Within PET-MAD-S 1.6 (machine-learned potential), Hf3Si3N8 in Pm is found to have a formation energy per atom of -1.37 eV atom⁻¹.